Calculated properties

Within HSE, V_O with added N near the a-Al2O3/a-InGaZnO4 interface (at a depth of 6.6 Å in amorphous InGaZnO4 from interface 2) (remark: one site in one model; includes a wider rearrangement of the stack; not checked against measurements) is found to have an Eb(N) at constant q = 0 (vs. free N atom, Eb > 0 means bound) of 3.04 eV and a nitrogen binding energy (positive when bound, relative to the free atom) for EF at the bottom of the conduction band of amorphous InGaZnO4 of 4.65 eV.
Within r²SCAN+rVV10, a t-ZrO2 (101) slab in vacuum (P42/nmc, 6 cation layers) (indexed on a 3.6 × 3.6 × 5.2 Å cell, with 2 H2O taken up on each face, doped with 1 Al for Zr and 1 interstitial H per 45 Å² cell, dopants in the second cation layer) (remark: not checked against measurements; sensitive to the arrangement of H; the k-mesh can miss a band edge) is found to have an ionization energy of the surface near the dopants of 6.71 eV, an ionization energy at the surface far from the dopants of 6.80 eV, an electron affinity (E_vac − EC), near-dopant face of 2.16 eV, an electron affinity of the far surface of 2.25 eV and a calculated electronic band gap (counting any surface states) of 4.5 eV.
Within r²SCAN on r²SCAN+rVV10 geometries, an N atom (in C6H18N3Ta; bonded to 2 C and Ta; N-C 1.46 Å, N-Ta 1.94 Å) of the adsorbed product of the step O-H* + O-Ta(NMe2)4* → (O)2Ta(NMe2)3* + HNMe2 (earlier: Ta(NMe2)5 binds at O-H and loses NMe2 as HNMe2) on amorphous InGaZnO4 with 6.9 OH per nm² (coverage 0.86 per nm²) (remark: one small patch, and a learned potential made the glass; the surface is metastable, as it has a lower form; the product may have lower forms) is found to have a Q_Bader of N (ground state) of -1.25 e, a final-state Bader charge of N, including the core-hole charge of -1.16 e and a Bader electrons gained by the adsorbate upon core-hole creation (overestimates the charge transfer) of 0.19.
A niobium substitutional on zinc (Nb_Zn) in sphalerite ZnSe was studied in HSE, where its minimum stable charge state equals 0.00 e.
a near-interface Si dangling bond with three Si back-bonds at SiO2/Si(001) in model 3 (0.8 Å into the Si from interface 2, total charge 0, reaction: Si• + HF → Si-F + H) was studied in LC-ωPBE + transition-state theory with a kT/h prefactor (remark: one path at one site in one model; the released atom ends up bonded, not free; the products have a lower arrangement; not checked against measurements), where its log10 k_−1 (k_−1 in s⁻¹, reverse step, ZPE-corrected) at 125 °C equals -5.4 and its log10 k_−1 (k_−1 in s⁻¹, reverse step, ZPE-corrected) at 400 °C equals 2.3.
a single adatom of Ta at a step of type A (square microfacet) on Al(111) was studied in r²SCAN+rVV10 (remark: the adatom is metastable, as it's lower once it enters or rearranges the surface), where its first-neighbour Al distance at the step foot equals 2.57 Å and its absolute value of the Hirshfeld magnetic moment at the step's foot equals 0.00 Bohr magnetons.
Within r²SCAN+rVV10 on rev-vdW-DF2 geometries, an ordered monolayer of the carboxylic acid C13H23F3O2 (R-COOH → RCOO* + H*, R = 12,12,12-trifluorododecyl, H* on a surface anion) on clean rutile TiO2 (110) surface (2.61 molecules/nm², 1 per cell) (remark: this kind of calculation missed its lab check; sensitive to the slab's thickness; such changes were mostly too negative) is found to have a vacuum level shift ΔE_vac on coating, excluding band bending of -0.37 eV.
The reaction La-O + H2 → La-H + H-O of one molecule with one La-O bond in a-La2Si2O7 (lowest located in a site search for this bond type) was studied in r²SCAN+rVV10 (remark: this method missed its lab check on reaction energies; a learned potential made the glass; the search is unsure in glasses with a metal; the attacked bond doesn't fully break), where its reaction energy relative to the gas-phase molecule and the pristine glass (negative = exothermic) equals -0.24 eV.
the gas-phase ligand exchange SiHCl3 + SiH4 → SiH2Cl2 + SiH3Cl was studied in r²SCAN-D4//ωB97X-D3(BJ) (remark: not checked against measurements), where its Δ‡H at 298 K (singlet PES, referenced to separated reactants) equals 178.6 kJ mol⁻¹.
Within r²SCAN+rVV10, brookite TiO2 with 2 Mg for Ti and 2 O vacancies in 8 formula units (lowest-energy configuration in the search, zero-stress geometry, symmetry P-1) (remark: not checked against measurements; the brookite cell is partly reconstructed; the brookite cell's phonons weren't tested) is found to have a shortest lattice parameter of 5.141 Å, a middle lattice parameter of 5.292 Å, a length of the longest cell axis of 10.155 Å, a cell volume per formula unit of 33.41 Å^3 and a greatest distance of any atom from its ideal site of 1.51 Å.
Within G0W0@ωB97X-D3(BJ)//ωB97X-D3(BJ), gaseous HfI(NMe2)2 (name: bis(dimethylamido)iodohafnium) (remark: not checked against measurements) is found to have a binding energy of occupied level 13, counted from the highest, with levels of like energy grouped of 16.2 eV, a binding energy of occupied level 14, counted from the highest, with levels of like energy grouped of 20.1 eV, a binding energy of occupied level 15, counted from the highest, with levels of like energy grouped of 20.2 eV, a binding energy of occupied level 16, counted from the highest, with levels of like energy grouped of 23.1 eV, a binding energy of occupied level 17, counted from the highest, with levels of like energy grouped of 27.3 eV and a binding energy of occupied level 18, counted from the highest, with levels of like energy grouped of 39.1 eV.
Within ωB97M(2) with measured sublimation enthalpies, the reaction Al(CH3CH(CH2)CH3)3(g) + 1/4 [CuCl]4(g) → Cu(s) + Al(CH3CH(CH2)CH3)2Cl(g) + CH3C(CH2)CH3(g) + 1/2 H2(g) (remark: the same calculation in ωB97M-V missed its lab check) is found to have a reaction enthalpy at 298 K of -0.32 eV.
Within r²SCAN on HSE06 geometries, the fluorine-germanium pair (F_i–Ge_Zr) in monoclinic ZrO2 (P21/c, no. 14) (charge 0, spin 1/2, about C1 symmetry, nucleus: O with 1 O at 2.07 Å and 3 Zr at 2.21 to 2.25 Å, part of the defect and with the most spin) (remark: a lower, rearranged state exists; in a test radical the isotropic part was over 25% off the all-electron value) is found to have a ¹⁷O Fermi contact term of -87.8 MHz and an anisotropic part b of the ¹⁷O hyperfine interaction (A∥ = a_iso + 2b) of -93.6 MHz.
a bilayer of H-WSeTe (Se-W-Te from the bottom) in AbA BcB stacking (anion positions in capital letters, lowest atomic plane first) was studied in rev-vdW-DF2 (remark: not checked against measurements), where its out-of-plane potential difference (top minus bottom, in vacuum) equals 1198.9 mV, its interlayer shear mode frequency in the rigid-layer approximation equals 15.2 cm-1 and its rigid-layer compressional mode frequency equals 24.1 cm-1.
Within HSE, a regular Si-Si bond with added H and F near the interface of SiO2 on Si0.75Ge0.25(001) strained to Si (within Si0.75Ge0.25, 1.6 Å from interface no. 1) (remark: one site in one model; shallow levels aren't counted; its depth differs with its charge) is found to have an equilibrium defect charge state across the full band gap of Si0.75Ge0.25 of 0.00 e.
the gas-phase oxidative addition Pt(CH3)2(COD) + GeH4 → PtH(GeH3)(CH3)2(COD) (cod: 1,5-cyclooctadiene) was studied in ωB97X-D3(BJ), where its entropy of activation at 298 K with respect to the free reactants (singlet channel, 1 bar standard state) equals -167.7 J/(mol K) and its ΔZPE‡ (singlet, relative to separated reactants) equals 9.7 kJ mol⁻¹.
Within r²SCAN+rVV10, an unsupported (100) nanosheet of 6 cation layers taken from the Pbcn polymorph of GeO2 (isostructural with α-PbO2) (top and bottom surfaces each with 1 H2O added per 25 Å², Miller indices of the 4.3 × 5.3 × 4.8 Å cell) (remark: the same calculation in HSE06 missed its lab check; sensitive to the arrangement of H; the k-mesh can miss a band edge) is found to have an ionisation energy from the bulk band edge (mean of both faces) of 8.12 eV.
Within r²SCAN+rVV10, reconstructed fluorinated h-La2O3(0001) with F, after adsorption of 3.3 HF per nm² (periodic surface cell, 1.20 nm² in area) (remark: a rebuilt layer, which a real surface needn't reach) is found to have a mean net Bader charge before modification, lifted surface O atoms bonded to 1 added H atoms of -1.37 e, a mean net Bader charge after modification, lifted surface O atoms bonded to 1 added H atoms of -1.32 e, a mean d(O–La) of intact back bonds before modification (lifted surface O bearing 1 added H) of 2.379 Å and a mean bond length after surface treatment for the retained back bonds to lanthanum of a lifted surface oxygen atom binding 1 added H of 2.559 Å.
Within rev-vdW-DF2//r²SCAN+rVV10, initially bare Si(111)-(2×2) adatom–rest-atom surface after adsorption of 5.9 HF per nm² (periodic surface cell, 1.53 nm² in area) (remark: a rebuilt layer, which a real surface needn't reach; r2SCAN+rVV10 missed its lab check on level shifts) is found to have a vacuum level shift relative to the unmodified surface, referenced to the electrostatic potential deep in the slab of 0.66 eV.
An O atom (bonded to 4 Ga; 2.84 Å from the defect) at an O vacancy with one H 3.5 Å away (charge -1; as H on metal; the missing O was bonded to 2 Ga and 1 Zn; the metals nearest to the vacant site are Ga at 1.3 Å, Ga at 1.8 Å, Zn at 2.1 Å, Ga at 3.2 Å and Ga at 3.5 Å) in Ga-Zn-O in the amorphous phase (Ga:Zn at. ratio 2:1) was studied in r²SCAN (remark: not checked against measurements; a learned potential made the glass; metals trap two of the electrons; without the cell's charged background, about 0.2 eV higher per unit of positive charge; with the core hole its sign may differ), where its initial-state O 1s core-level binding energy shift relative to the O average in the defect-free film equals -0.56 eV and its O 1s binding energy shift in the initial-state approximation, relative to the same atom without the defect equals -0.21 eV.
Within r²SCAN with semicore states, a Ga atom (bonded to 4 O at 1.83 to 1.93 Å) in In-Ga-O in the amorphous phase (In:Ga at. ratio 2:1) (quenched structure 4, no defects) (remark: such values missed their lab check; a learned potential made the glass) is found to have a quadrupole interaction constant C_Q of the ⁷¹Ga nucleus of 25.0 MHz.
Within binary-encounter-Bethe (BEB) theory on G0W0 levels//ωB97X-D3(BJ), gaseous BCl(NMe2)2 (name: chlorobis(dimethylamino)borane) (remark: this method missed its lab check) is found to have a maximum total electron ionization cross section σ_max of 22.3 Å².
Within HSE, Si on Hf's site next to interstitial Cu in monoclinic HfO2 (P21/c) (charge 0, spin 1/2, about C1 symmetry, nucleus: Si with 3 O at 1.64 to 1.67 Å, 1 Cu at 2.16 Å and 1 Hf at 2.85 Å, part of the defect, 2.16 Å from the atom with the most spin) is found to have a Voronoi spin population of the atom of 0.290 electrons, a net s-electron spin within the atom's projector augmented-wave sphere of 0.086 electrons, a p contribution to the site's PAW-sphere spin magnetisation of 0.098 electrons and an integrated d spin density inside the atomic PAW sphere of 0.006 electrons.
Within r²SCAN, tetragonal ZrO2 (P42/nmc) whose O sites are 3.12% vacant, uncompensated (Zr32O62 supercell in its lowest-energy orientation, clamped to the 0% biaxially strained (111) plane of the polar phase) (remark: the same calculation in r2SCAN+rVV10 missed its lab check) is found to have a ΔE relative to the polar Pca2_1 film of 23.2 meV per formula unit.
Within LDA on r²SCAN+rVV10 geometries, a freestanding (0001)-oriented film of wurtzite ZnO (P63mc, 6 cation layers thick) (2×2 surface unit cell (36 Å²) with 3 each of NH2⁻ and H⁺ adsorbed on the positive and negative sides, respectively) (remark: not checked against measurements; the relaxation didn't fully converge; unsure, as the film's gap is nearly or fully closed in r2SCAN+rVV10; includes the effect of the field from its faces' net charge) is found to have a surface excess energy per unit area relative to the parent crystal and gaseous NH3 at 0 K, averaged over both sides of 0.915 J/m2 and a total energy referenced to the bulk P63mc wurtzite crystal and isolated NH3 molecules (T = 0 K) of 172.0 meV per cation.
a wurtzite Al0.67Sc0.33N(0001) film sandwiched between Ti-terminated TiN(111) electrodes under short-circuit conditions (8 cation planes thick, ordered alloy with zigzag chains of the rarer cation, rock-salt TiN strained to fit the film, abrupt single-domain model, polarized from bottom to top, with one added H atom in the layer of cation plane 2 from the bottom, one per 55 Å², neutral cell, planes counted from the interface that the polarization points away from) was studied in r²SCAN+rVV10 (remark: not checked against measurements; the electrode is strained by up to 5.6%), where its layer-resolved out-of-plane cation–anion polar shift (cation layer 7) equals 0.54 Å and its layer-resolved out-of-plane cation–anion polar shift (cation layer 8) equals 0.58 Å.
Within rev-vdW-DF2//r²SCAN+rVV10, the reaction La* + F* + NH3(g) → La(NH2)* + HF(g) at a top La atom (originally bonded to 9 F) on (0001)-oriented LaF3 surface (periodic surface cell, 1.33 nm² in area) (remark: not checked against measurements) is found to have a ligand uptake energy (negative = exothermic) of 1.48 eV.
gallium-doped ZrO2, antipolar orthorhombic phase (Pbca), 6.25% of cation sites doped, 1.56% of oxygen sites vacant as compensation (epitaxial constraint: polar phase (001), biaxial strain +2%, orientation of lowest energy for this phase, 1 SQS, Zr30Ga2O63) was studied in GGA-PBEsol (remark: not checked against measurements), where its shortest edge length of the pseudo-cubic unit cell equals 4.932 Å, its median of the three pseudocubic lattice parameters equals 5.142 Å and its largest of the three pseudocubic cell lengths equals 5.352 Å.
Within r²SCAN+rVV10, a ferroelectric o-phase (Pca21) Hf0.5Zr0.5O2 (001) layer between two grounded Ta-terminated TaN (111) contacts (8 cation planes thick, ordered alloy, rock-salt TaN strained to fit the film, abrupt single-domain model, polarization counted from cubic fluorite, with 1/2 O added for each outermost cation at its top interface, polarized toward the top interface, at the interface that the polarization points toward) (remark: not checked against measurements; an electrode reconstructed) is found to have an O(film)–Ta(electrode) contacts per unit interface area of 13.9 per nm², a shortest distance from a film oxygen atom to an electrode tantalum atom of 1.95 Å, an avg. contact length, film O to electrode Ta of 2.07 Å, a Zr(film)–Ta(electrode) contacts per unit interface area of 15.1 per nm², a shortest distance from a film zirconium atom to an electrode tantalum atom of 2.98 Å and an avg. contact length, film Zr to electrode Ta of 3.41 Å.
V_O near the Al2O3/InP(001) interface (In-terminated InP) (0.7 Å into the amorphous Al2O3 from interface 2, the lower cation-terminated (001) face of InP against Al2O3, at a site bonded to 2 Al + 1 In) was studied in HSE (remark: one site in one model; a metastable level; this method missed its lab check), where its Fermi level position above the InP VBM where the stable charge state changes between +1 and 0 equals 0.03 eV, its Ec − E(+1/0), InP equals 1.30 eV, its trap energy ET − EV for the +1/0 transition, with respect to the a-Al2O3 valence band equals 1.37 eV and its trap depth below the conduction band of amorphous Al2O3, +1/0 transition equals 4.07 eV.
The reaction Si-H* + InMe3 → Si-InMe2* + CH4 (ligand exchange on a hydrogen-ended surface) on Si0.5Ge0.5(100)-(2×1), with one H on each dimer atom (1.22 nm² cell) was studied in ωB97M-V//r²SCAN+rVV10 with a CCSD(T) cluster correction (remark: not checked against measurements; one random arrangement of the alloy), where its energy barrier measured from the adsorbed state equals 1.32 eV, its transition-state energy relative to the separated reactants equals 0.72 eV, its activation energy of the reverse reaction starting from the adsorbed products equals 2.13 eV and its energetic span of the reaction path, desorption included (largest rise from any state to a later one) equals 1.32 eV.
Within harmonic transition-state theory on optB88-vdW//rev-vdW-DF2, the reaction N2H4* → NH2NH* + H* on Mo(321) precovered with 10.8 F per nm² (1.11 nm² cell) (remark: the same calculation in rev-vdW-DF2 missed its lab check on clean surfaces' barriers; the layer rearranges into a higher form than its reference, and a lower one may exist) is found to have a log10 of the forward rate coefficient in s⁻¹ at 200 °C of 4.1, a log10 of the forward rate coefficient in s⁻¹ at 300 °C of 5.6 and a log10 of the forward rate coefficient in s⁻¹ at 400 °C of 6.6.